First-principles data

Q: What does r2SCAN give for In6SrBa (space group P-6m2)?
A: The mean Bader charge on barium atoms is 1.17 e, the mean Bader charge on strontium atoms is 1.36 e and the mean Bader charge on indium atoms is -0.42 e.

Task: estimate the r2SCAN result for AlZnRhTi (space group F-43m).
Answer: bulk modulus divided by modulus of rigidity 3.22, speed of sound (longitudinal) 5.77 km s⁻¹, sound velocity v_T (shear mode) 2.70 km s⁻¹, Debye sound velocity v_D 3.04 km s⁻¹, Θ_D 374 K and minimum lattice thermal conductivity 1.1 W m-1 K-1